- Ga dangling bond (backed by three N) with added O near the interface of SiO2 on the polar faces of GaN, in the GaN, 0.6 Å away from interface 1 with SiO2, gallium face (0001): TASK (remark: one site in one model; shallow levels aren't counted; a lower structure may be missing; the passivant also bonds to other atoms; a nearby site is lower; a lower state of another sort isn't counted) stable charge with the Fermi level at the VBM of GaN 1 e, stable charge with the Fermi level at the CBM of GaN -1 e
- Al2O3/GaN(0001) interface with a nearby oxygen vacancy, depth 4.8 Å in a-Al2O3 from interface 1 with the Ga face (0001) of GaN, site with 3 Al neighbours: r²SCAN (remark: one site in one model; shallow levels aren't counted; a lower structure may be missing) stable charge with the Fermi level at the VBM of GaN 2 e, stable charge with the Fermi level at the CBM of GaN 0.00 e
- H_i near the interface of Al0.25Ga0.75N grown pseudomorphically on GaN(0001), depth 5.3 Å in GaN from interface 1 between Ga-face (0001) GaN and Al0.25Ga0.75N, coordinated by 1 N at q = +1, by 3 Ga at q = -1: HISS (remark: one site in one model; shallow levels aren't counted) stable charge with the Fermi level at the VBM of GaN 1 e, stable charge with the Fermi level at the CBM of GaN -1 e